A manganese dopant on a silicon site (MnSi) in hafnon (hafnium(IV) silicate) was studied in DD-RSH-CAM, where its minimum Mn–O interatomic distance in charge state -1 equals 1.81 angstrom, its Mn displacement from the ideal lattice site, charge state -1 equals 0.00 angstrom, its minimum Mn–O interatomic distance in charge state -2 equals 1.91 angstrom and its Mn displacement from the ideal lattice site, charge state -2 equals 0.00 angstrom.